Crystal; Symmetry; Method; Remark; Result
Cu2O2F; I4/mmm; DFT (r2SCAN); -; mean interband ε2 from 800 to 2500 nm 13
MnCoB; Pnma; DFT (r2SCAN); -; states at the Fermi level 0.48 per eV per atom
PuRu3B2; P6/mmm; DFT (r2SCAN); -; "electrons per atom (filled shells, B 2p) 2.3; band centre from the Fermi level (filled shells, B 2p) -3.84 eV"
Na5Nd4Ge4O16F; I-4; hybrid DFT (HSE06); 4f levels left out; calculated band gap 5.6 eV
Y4Pd2Zn; R-3m; DFT (r2SCAN); -; "colour CIELAB (L*) 75; colour CIELAB (a*) -2; colour CIELAB (b*) 19; colour CIELAB (C*) 19"
Tl2TiCl2F4; C2/m; r2SCAN with spin–orbit coupling; -; "valence spin splitting 0.00 meV; valence spin splitting coefficient α 0.00 eV Å; conduction spin splitting 0.00 meV; conduction spin splitting coefficient α 0.00 eV Å"
Cs3RbCd2F9; P-3m1; DFT (r2SCAN); -; "electrons per atom (filled shells, Cs 5p) 6.0; band centre from the Fermi level (filled shells, Cs 5p) -5.35 eV; electrons per atom (filled shells, Rb 4p) 5.9; band centre from the Fermi level (filled shells, Rb 4p) -7.32 eV; electrons per atom (filled shells, Cd 4d) 9.8; band centre from the Fermi level (filled shells, Cd 4d) -5.50 eV"
PuBr3Cl; Imma; r2SCAN+rVV10; -; mean electron effective mass 6.90 m_e
Sc12Co5Bi; Immm; DFT (r2SCAN); -; "electrons per atom (filled shells, Sc 3d) 1.9; band centre from the Fermi level (filled shells, Sc 3d) -1.48 eV; electrons per atom (filled shells, Co 3d) 8.0; band centre from the Fermi level (filled shells, Co 3d) -1.91 eV; electrons per atom (filled shells, Bi 6s) 1.7; band centre from the Fermi level (filled shells, Bi 6s) -11.70 eV"
CaLa4Y; P4/mmm; DFT (r2SCAN); -; net magnetic moment 0.0 μB/atom
Nb2O(PO4)2; Cmce; DFT (r2SCAN); -; calculated least direct gap 0.99 eV
Hf4CuAu; P4/mmm; DFT (r2SCAN); -; "mean Bader basin volume (Hf) 17.6 Å³; mean Bader basin volume (Cu) 19.1 Å³; mean Bader basin volume (Au) 24.4 Å³"